First-principles data

[PET-MAD-S 1.6 (machine-learned potential)] TiZr2NbSi4 in Pmmm, orthorhombic (remark: without LO-TO splitting): highest phonon wavenumber at q = 0 (without LO–TO splitting) = 364 cm^-1
[SevenNet-0 (machine-learned potential)] GaAlN2 in P3m1, +2% biaxial strain in the (11-20) plane (remark: without LO-TO splitting): highest phonon wavenumber at q = 0 (without LO–TO splitting) = 642 cm^-1